Computed values

With DFT (r2SCAN), we obtain for neutral Pd on the Mg site in MgZrPd (space group #157) (27-atom cell, from the pure elements) a ΔEf of -0.80 eV.
Calculations on neutral Zn on the Al site (next to 6 Al and 6 Zn) in Zn2Al3 (space group #164) (35-atom cell) with MVS yield a DOS near EF (about ±0.4 eV) of 0.346 states/eV per atom.